DFT results

formula; space group; case; functional; remark; result; measured
AlB2-type zirconium diboride; -; -; PBEsol; doubtful: two programs disagree under PBEsol; "resistivity from phonons at 300 K (in the basal plane) 4.492 μΩ cm; resistivity from phonons at 300 K (along c) 5.621 μΩ cm; electron-phonon coupling constant λ 0.114"; resistivity 9.2 μΩ cm (AlB2 type, 293 K), resistivity 9.2 μΩ cm (hexagonal)
VTa3; P4/mmm; -; r²SCAN; -; "resistivity from phonons at 300 K (in the basal plane) 19.97 μΩ cm; resistivity from phonons at 300 K (along c) 19.86 μΩ cm; electron-phonon coupling constant λ 1.201; electrons' mean free path at 300 K 2.396 nm"; -
Ti5AlC2; P-6m2; -; r²SCAN; doubtful; "resistivity from phonons at 300 K (in the basal plane) 20.54 μΩ cm; resistivity from phonons at 300 K (along c) 200.6 μΩ cm; electron-phonon coupling constant λ 1.929; electrons' mean free path at 300 K 8.254 nm"; -
SrIr2In2; I4/mmm; -; r²SCAN; -; "resistivity from phonons at 300 K (in the basal plane) 21.06 μΩ cm; resistivity from phonons at 300 K (along c) 12.20 μΩ cm; electron-phonon coupling constant λ 0.296; electrons' mean free path at 300 K 10.99 nm"; -
CdNi2Ga; P4/mmm; lattice parameters set to MgNi2Ga values; r²SCAN; -; "resistivity from phonons at 300 K (in the basal plane) 7.915 μΩ cm; resistivity from phonons at 300 K (along c) 10.42 μΩ cm; electron-phonon coupling constant λ 0.335; electrons' mean free path at 300 K 11.41 nm"; -
PdNiAgIn2; P3m1; under 4 GPa; r²SCAN; -; "resistivity from phonons at 300 K (in the basal plane) 8.766 μΩ cm; resistivity from phonons at 300 K (along c) 13.98 μΩ cm; electron-phonon coupling constant λ 0.393; electrons' mean free path at 300 K 9.983 nm"; -
Pt; Fm-3m; +2% uniaxial strain along [111]; r²SCAN; -; "resistivity from phonons at 300 K (in the basal plane) 9.964 μΩ cm; resistivity from phonons at 300 K (along c) 11.74 μΩ cm; electron-phonon coupling constant λ 0.716; electrons' mean free path at 300 K 4.991 nm"; unstrained Pt (Fm-3m): resistivity 9.83 μΩ cm (annealed), resistivity 10.6 μΩ cm (bulk), electron–phonon coupling constant 0.6 (empirical, from tunnelling, Tc and specific heat)
CuAuAgIn; P42/mmc; -; r²SCAN; -; "resistivity from phonons at 300 K (in the basal plane) 7.465 μΩ cm; resistivity from phonons at 300 K (along c) 10.76 μΩ cm; electron-phonon coupling constant λ 0.472; electrons' mean free path at 300 K 11.70 nm"; -
Ti2HfNbC4; P4mm; -; r²SCAN; -; "resistivity from phonons at 300 K (in the basal plane) 22.80 μΩ cm; resistivity from phonons at 300 K (along c) 17.49 μΩ cm; electron-phonon coupling constant λ 0.466; electrons' mean free path at 300 K 7.369 nm"; -
InAu5Al; P4/mmm; -; r²SCAN; -; "resistivity from phonons at 300 K (in the basal plane) 12.92 μΩ cm; resistivity from phonons at 300 K (along c) 11.94 μΩ cm; electron-phonon coupling constant λ 0.592; electrons' mean free path at 300 K 8.636 nm"; -
YTiB4; P6/mmm; -; r²SCAN; -; "resistivity from phonons at 300 K (in the basal plane) 7.282 μΩ cm; resistivity from phonons at 300 K (along c) 11.00 μΩ cm; electron-phonon coupling constant λ 0.269; electrons' mean free path at 300 K 15.36 nm"; -
Hf3ZrSn2C2; P3m1; -; r²SCAN; -; "resistivity from phonons at 300 K (in the basal plane) 13.50 μΩ cm; resistivity from phonons at 300 K (along c) 37.71 μΩ cm; electron-phonon coupling constant λ 0.364; electrons' mean free path at 300 K 8.969 nm"; -
Zr2PdZn3In2; P-4m2; lattice parameters set to Zr2PdCu3In2 values; r²SCAN; -; "resistivity from phonons at 300 K (in the basal plane) 81.27 μΩ cm; resistivity from phonons at 300 K (along c) 81.23 μΩ cm; electron-phonon coupling constant λ 0.851; electrons' mean free path at 300 K 2.807 nm"; -
Ir2PdSi2; P4/mbm; -; PBEsol; -; "resistivity from phonons at 300 K (in the basal plane) 25.93 μΩ cm; resistivity from phonons at 300 K (along c) 15.34 μΩ cm; electron-phonon coupling constant λ 0.446; electrons' mean free path at 300 K 7.766 nm"; -
ScZrPd6; P4/mmm; -; r²SCAN; -; "resistivity from phonons at 300 K (in the basal plane) 6.705 μΩ cm; resistivity from phonons at 300 K (along c) 8.423 μΩ cm; electron-phonon coupling constant λ 0.081; electrons' mean free path at 300 K 39.40 nm"; -
Ru5Ir; P-62m; -; r²SCAN; -; "resistivity from phonons at 300 K (in the basal plane) 9.691 μΩ cm; resistivity from phonons at 300 K (along c) 7.054 μΩ cm; electron-phonon coupling constant λ 0.496; electrons' mean free path at 300 K 7.569 nm"; -